Simulation summary

1. amorphous In-Zn mixed oxide with a molar In-to-Zn ratio of 1:2, In atom (neighbours O at 2.07, 2.12, 2.17 and 2.17 Å; nearest metal Zn at 3.09 Å; 1.96 Å from the defect) at an O vacancy (charge +1; the missing O was bonded to 4 In; nearest metals In at 1.9 Å, In at 2.0 Å, In at 2.5 Å, Zn at 2.9 Å and In at 3.0 Å): LAK on r2SCAN geometries (remark: a learned potential made the glass; it may ionize in a larger cell; this form is never the stable one in HSE06) net s spin on the atom (in its PAW sphere) 0.022 electrons, net p spin on the atom (in its PAW sphere) 0.018 electrons, net d spin on the atom (in its PAW sphere) 0.009 electrons
2. wurtzite AlN(0001) thin film sandwiched between MoSi2(110) electrodes under short-circuit conditions, 8 cation planes thick, tetragonal MoSi2 strained to fit the film, abrupt single-domain model: RPBE on r2SCAN+rVV10 geometries (remark: the same calculation in HSE06 missed its lab check; an electrode reconstructed) electron barrier (interface that the polarization points away from) 2.40 eV, electron barrier (interface that the polarization points toward) 2.35 eV, hole barrier (interface that the polarization points away from) 1.93 eV, hole barrier (interface that the polarization points toward) 1.98 eV
3. hexagonal Al5W [P6322, #182]: RPBE (remark: not checked against measurements) Fermi surface area summed over both spins 12.0 Å⁻², mean Fermi velocity 7.63 ×10⁵ m/s, density of states at the Fermi level 0.165 states/(eV atom)
4. sapphire (Al2O3), P at the O position (PO), total magnetization (μB): 0 for q = +1, 1 for q = 0: HISS (remark: a lower electronic state was found; one vibration describes it poorly; such barriers missed their lab check, and real ones can be far lower) classical capture barrier from the configuration-coordinate curves (electron capture at charge +1) 0.61 eV, Marcus capture barrier (electron capture at charge +1) 0.50 eV
5. diamond cubic Si [Fd-3m], Mg on Si's site, in its lowest form at each charge: r²SCAN relaxation volume (charge -2, Fermi level at the valence band top) 10.6 Å³, relaxation volume (charge -2, Fermi level at the conduction band bottom) 16.3 Å³, slope of the formation energy with tensile biaxial strain in the (001) plane (charge -2, Fermi level at the valence band top) -81 meV/%, slope of the formation energy with tensile strain under uniaxial stress along [110] (charge -2, Fermi level at the valence band top) -38 meV/%
6. a free-standing (111) film of 5 cation layers cut from monoclinic (P21/c) HfO2, 2×1 cell, bare: r2SCAN+rVV10 (remark: not checked against measurements) surface energy (mean of both faces) 1.73 J/m², energy relative to the bulk monoclinic (P21/c) phase 524.6 meV per cation, magnitude of the difference between its faces' vacuum levels 0.00 eV
7. bare Cu(111) surface, ordered monolayer of the alkyne C10H18 (R-C≡CH → RCC* + ½ H2, R = octyl), Γ = 3.64 molecules nm⁻², 1/cell: r2SCAN+rVV10 on rev-vdW-DF2 geometries (remark: this kind of calculation missed its lab check; such changes were mostly too negative) change in work function on coating -1.83 eV
8. zinc-blende GeSi [F-43m, #216], N at the Ge position (NGe), ordered structure, charge state -1, off-center N: r2SCAN + T-matrix (remark: not checked against measurements; the real, disordered material conducts heat much less well; its structure depends on the supercell's size) resonant phonon-scattering frequency 1.8 THz